Computed values

PBEsol predicts that Cs2LiLaI6 (space group Fm-3m) has a ΔHf of -1.66 eV atom⁻¹. optPBE-vdW predicts that BiO12Sb7 (space group P1) (remark: doubtful: it includes the strain energy of another functional's geometry) has a ΔHf of -1.44 eV atom⁻¹. SevenNet-0 (machine-learned potential) predicts that CoFe6Pt2Ru (space group P4mm) has a ΔHf of -0.09 eV atom⁻¹. HSE06 gives As3In5PSb (space group Imm2) a ΔHf of -0.31 eV atom⁻¹. PET-OMat-S (machine-learned potential) gives MnTe4TiV (space group Cm) (remark: not the ground state) a ΔHf of -0.43 eV atom⁻¹. LDA gives Ga2Ni2Se5 (space group P-3m1) a ΔHf of -0.40 eV atom⁻¹. r²SCAN predicts that Hf3NbO8 (space group Cmmm) has a ΔHf of -3.41 eV atom⁻¹. SCAN gives Ru3Ni5 (space group Cmmm) (remark: doubtful: it includes the strain energy of another functional's geometry) a ΔHf of 0.20 eV atom⁻¹. r²SCAN gives Hg2SiTe4 (space group Aem2) (remark: doubtful: it includes the strain energy of another functional's geometry) a ΔHf of -0.11 eV atom⁻¹. PET-OMat-S+D3(BJ) (machine-learned potential) predicts that As2Cd2CsK (space group P3m1) has a ΔHf of -0.28 eV atom⁻¹. r²SCAN gives Co3FeNi2 (space group P3m1) (remark: doubtful: it includes the strain energy of another functional's geometry) a ΔHf of 0.01 eV atom⁻¹. OFR2 predicts that Al3Co2 (space group P-3m1) has a ΔHf of -0.44 eV atom⁻¹. r²SCAN predicts that AlIrLiNb (space group P4_222) has a ΔHf of -0.37 eV atom⁻¹. HSE06 predicts that KLi4Rb3Te4 (space group P-1) has a ΔHf of -1.19 eV atom⁻¹. rVV10 gives C2GeMo4P (space group P-6m2) a ΔHf of -0.08 eV atom⁻¹. RPA@r2SCAN gives 2H-YCuO2 (space group P63/mmc) a ΔHf of -2.66 eV atom⁻¹. PBEsol predicts that HfK2Li2Te4 (space group C2/m) has a ΔHf of -0.99 eV atom⁻¹. MACE-MPA-0 (machine-learned potential) gives LiNb3O8 (space group P2_1/c) a ΔHf of -2.70 eV atom⁻¹. r²SCAN gives Mn2Fe5Pt3 (space group P2/m) (remark: doubtful: it includes the strain energy of another functional's geometry) a ΔHf of -0.07 eV atom⁻¹. SevenNet-0 (machine-learned potential) gives SnZr2 (space group P6_3/mmc) a ΔHf of -0.46 eV atom⁻¹. PET-MAD-S 1.6 (machine-learned potential) gives Ge2Pd2Y (space group I4/mmm) a ΔHf of -0.83 eV atom⁻¹. OFR2 gives C8H14O6S2 (space group P-1) (remark: doubtful: it includes the strain energy of another functional's geometry) a ΔHf of -0.46 eV atom⁻¹. r²SCAN gives FeIn3 (space group P4_2/mnm) a ΔHf of 0.14 eV atom⁻¹. optB88-vdW predicts that As2NiO9Sr3 (space group P-3m1) (remark: doubtful: it includes the strain energy of another functional's geometry) has a ΔHf of -2.10 eV atom⁻¹.